Calculated properties

Q: What does GGA-PBEsol give for tetragonal Ga5 Mn2 Ti1 (space group I4/mmm, no. 139)?
A: The ΔHf is -0.30 eV per atom.

Q: What does HSE give for monoclinic Ba1 Ni3 P2 (space group C2/m, no. 12) (remark: doubtful: it includes the strain energy of another functional's geometry)?
A: The ΔHf is -0.68 eV per atom.

Task: estimate the PET-MAD-S 1.6 (machine-learned potential) result for tetragonal Ru1 Ta2 (space group I4/mmm, no. 139).
Answer: ΔHf -0.32 eV per atom

Task: estimate the LAK result for Y8PtP3Te4 (space group R-3m) (remark: doubtful: it includes the strain energy of another functional's geometry).
Answer: ΔHf -1.56 eV per atom